Simulation summary

[r2SCAN+rVV10] α-cristobalite SiO2(101) with a single-silanol density of 4.9 nm⁻², reaction O-AlEt2* + H2 → O-AlHEt* + C2H6 (co-reactant's ligand exchange; following O-H* + AlEt3 → O-AlEt2* + C2H6; the grafted Al is bonded to one O and one OH of the surface), 1.63 nm² supercell: E_HOMO (slab, vs. vacuum, before reaction) = -5.91 eV, vacuum-referenced LUMO level of the slab prior to the reaction = -1.64 eV, surface-normal dipole of the simulation cell at the TS minus that of the surface before reaction (positive outwards) = 0.29 e Å
[r2SCAN+rVV10] β-Si3N4(0001) with 6.0 NH2 and 6.0 NH per nm², reaction N-H* + InCl3 → N-InCl2* + HCl (first ligand exchange), 1.50 nm² cell: E_HOMO (slab, vs. vacuum, before reaction) = -4.24 eV, vacuum-referenced LUMO level of the slab prior to the reaction = -0.54 eV, highest occupied orbital energy E_HOMO of the reacted slab (vacuum level at zero, any gaseous product desorbed) = -5.58 eV, position of the reacted slab's lowest empty electronic state relative to E_vac after release of any product gas = -2.02 eV
[r2SCAN+rVV10] Si(100)-(2×1) fully terminated by H–Si–Si–OH dimers, all oriented the same way along the row, reaction O-H* + O-SiH2(NEt2)* → (O)2SiH2* + HNEt2 (later ligand exchange; following O-H* + SiH2(NEt2)2 → O-SiH2(NEt2)* + HNEt2; the grafted Si is bonded to one O of the surface), 1.18 nm² supercell (remark: its k-points omit Γ, so the gap may be too wide; may be largely strain): highest occupied orbital energy E_HOMO of the reacted slab (vacuum level at zero, any gaseous product desorbed) = -5.13 eV, position of the reacted slab's lowest empty electronic state relative to E_vac after release of any product gas = -3.57 eV